{"compound": "vacuum-separated Hf₀.₅Zr₀.₅O₂ (100) slab containing 6 cation planes and constructed from the non-centrosymmetric orthorhombic structure (space group Pca2_1)", "system": "P ∥ c, alternating Hf/Zr planes, unpassivated", "method": "LDA on r2SCAN+rVV10 geometries", "remark": "not checked against measurements; it may have no barrier to the lower form; only metastable", "γ_surf (mean of both faces) [J/m^2]": 1.82, "energy above the bulk monoclinic (P21/c) polymorph [meV per cation]": 526.6, "vacuum level offset ΔE_vac (positive polar face minus negative polar face) [eV]": -0.18}
{"compound": "6-cation-layer unsupported (010) slab of polar Pmn2_1 HfO₂", "system": "H₂O adsorbed on both surfaces at 1 per 26 Å² each, indexed to lattice parameters 3.4, 5.1 and 3.8 Å", "method": "r2SCAN+rVV10", "remark": "this method missed its lab check", "γ_surf (mean of both faces, relative to the crystal and free H2O at 0 K) [J/m^2]": 0.55, "total-energy change on adsorption per H₂O added to the pristine slab (negative if stabilizing) [eV]": -1.226}
{"compound": "Co", "space_group": "P63/mmc", "system": "(30-34) surface, unreconstructed, terrace ending in a close pair of planes, vicinal to (10-11), second lowest-energy edge termination in PBEsol, whose least coordinated atom is Co with 7 neighbours", "method": "r2SCAN+rVV10 on rescaled PBEsol geometries", "remark": "not checked against measurements; a single point with large forces left, so relaxing it would change the energy", "γ_surf [J/m^2]": 2.94, "observed": "Co (phase not stated): mean surface energy = 2.282 J/m² (high temperature, printed temperature unit doubtful)"}
{"compound": "Pt", "space_group": "Fm-3m", "system": "(331) surface, unreconstructed, vicinal to (111)", "method": "LDA on rescaled PBEsol geometries", "remark": "not checked against measurements", "γ_surf [J/m^2]": 2.28, "observed": "Pt (Fm-3m): mean surface energy = 2.28 J/m² (solid at melting point)"}
{"compound": "elemental rhodium", "space_group": "Fm3̄m", "system": "(7 5 1̄) surface plane, off-cut from (110), not reconstructed", "method": "LDA on rescaled PBEsol geometries", "remark": "not checked against measurements", "γ_surf [J/m^2]": 3.18}
{"compound": "a free-standing (01-12) film of 8 cation layers cut from α (corundum, R-3c) Al2O3", "system": "indexed on a 4.8 × 4.8 × 13.0 Å cell, with 1 × (O replaced by 2 Cl) on each face per 24 Å² cell", "method": "one-shot HSE06 on r2SCAN+rVV10 orbitals and geometries", "remark": "not checked against measurements", "γ_surf (mean of both faces, relative to the crystal and free HCl and H2O at 0 K) [J/m^2]": 1.30, "energy relative to the bulk α (corundum, R3̄c) phase and free HCl and H₂O at 0 K [meV per cation]": 246.9, "total-energy change per oxygen atom of the bare film replaced by 2 Cl, with uptake of HCl and release of H₂O (exothermic if negative) [eV]": -0.758, "ionization potential change ΔI compared with the bare slab (bulk valence band top to vacuum level, both faces averaged) [eV]": 1.82}
{"compound": "nonpolar o-phase (Pbcn) ZrO₂ (110) film with 6 layers of metal ions and vacuum on both sides", "system": "indices based on a 5.0 × 5.6 × 5.2 Å unit cell, bare surfaces, symmetry preserved", "method": "LDA on r2SCAN+rVV10 geometries", "remark": "not checked against measurements; the Pbcn crystal isn't quite a minimum; keeps its phase only while its symmetry is held", "γ_surf (mean of both faces) [J/m^2]": 1.55, "energy above the bulk monoclinic (P21/c) polymorph [meV per cation]": 513.4, "magnitude of the vacuum-level step across the film [eV]": 0.00}
{"compound": "(001) slab in vacuum with 6 cation layers cleaved from bulk α-PbO₂-type TiO₂ (space group Pbcn)", "system": "indexing cell 4.5 × 5.5 × 4.9 Å, surface cell 2×1, H₂O coverage per face: 5 per 50 Å²", "method": "one-shot HSE06 on r2SCAN+rVV10 orbitals and geometries", "remark": "the same calculation in r2SCAN+rVV10 missed its lab check", "γ_surf (mean of both faces, relative to the crystal and free H2O at 0 K) [J/m^2]": -0.32, "total-energy change on adsorption per H₂O added to the pristine slab (negative if stabilizing) [eV]": -0.922}
{"compound": "wolfram", "space_group": "Im3̄m", "system": "(523)-oriented surface, off-cut from (211), not reconstructed", "method": "r2SCAN+rVV10 on rescaled PBEsol geometries", "remark": "not checked against measurements", "γ_surf [J/m^2]": 4.17, "observed": "W (bcc, Im-3m): mean surface energy = 2.8 J/m²"}
{"compound": "freestanding (110)-oriented rutile GeO₂ (P42/mnm) film 4 cation layers thick", "system": "(2×1) surface cell, 1 extra O in peroxide form per face per 36 Å²", "method": "r2SCAN on r2SCAN+rVV10 geometries", "remark": "not checked against measurements", "γ_surf (mean of both faces, relative to the crystal and free O2 at 0 K) [J/m^2]": 1.76, "relative energy (bulk P42/mnm rutile plus free O₂ at 0 K taken as zero) [meV per cation]": 490.5, "energy to add oxygen from O₂ to the adsorbate-free film as peroxide, per added atom (negative if downhill) [eV]": 1.338, "magnitude of the vacuum-level step across the film [eV]": 0.00}
{"compound": "Ir", "space_group": "Fm-3m", "system": "(7 7 -1) surface, unreconstructed, vicinal to (110)", "method": "LDA on rescaled PBEsol geometries", "remark": "not checked against measurements", "γ_surf [J/m^2]": 3.43}
{"compound": "nickel", "space_group": "Fm3̄m", "system": "(3 1̄ 1) surface plane, off-cut from (100), not reconstructed", "method": "RPBE on rescaled PBEsol geometries", "remark": "not checked against measurements", "γ_surf [J/m^2]": 2.02}
{"compound": "freestanding (100)-oriented rutile SnO₂ (P42/mnm) film 6 cation layers thick", "system": "(2×1) surface cell, 1 extra O in peroxide form per face per 30 Å²", "method": "r2SCAN+rVV10", "remark": "not checked against measurements", "γ_surf (mean of both faces, relative to the crystal and free O2 at 0 K) [J/m^2]": 2.27, "relative energy (bulk P42/mnm rutile plus free O₂ at 0 K taken as zero) [meV per cation]": 719.2, "energy to add oxygen from O₂ to the adsorbate-free film as peroxide, per added atom (negative if downhill) [eV]": 1.125, "magnitude of the vacuum-level step across the film [eV]": 0.02, "ionization potential change ΔI compared with the bare slab (bulk valence band top to vacuum level, both faces averaged) [eV]": 0.78}
{"compound": "titanium(III) nitride", "space_group": "Fm3̄m", "system": "(223)-oriented surface, unreconstructed, vicinal to Ti-terminated (111), lowest-energy step-edge termination (PBEsol, midway chemical potentials), least-coordinated atom N with 3 neighbours, 1.3 excess N atoms per period relative to bulk and terraces", "method": "RPBE on rescaled PBEsol geometries", "remark": "not checked against measurements", "γ_surf (chemical potentials midway between the pure elements' limits) [J/m^2]": 2.79}
{"compound": "a free-standing (110) film of 10 cation layers cut from rock salt (Fm-3m) AlN", "system": "2×2 cell, with 2 HF taken up on each face per 46 Å² cell", "method": "LDA on r2SCAN+rVV10 geometries", "remark": "not checked against measurements", "γ_surf (mean of both faces, relative to the crystal and free HF at 0 K) [J/m^2]": 0.65, "energy relative to bulk wurtzite (P63mc) and isolated HF at 0 K [meV per cation]": 281.3, "E_parent − E_wurtzite, wurtzite being P63mc [meV per cation]": 188.1, "total-energy change on adsorption per HF added to the pristine slab (negative if stabilizing) [eV]": -4.217}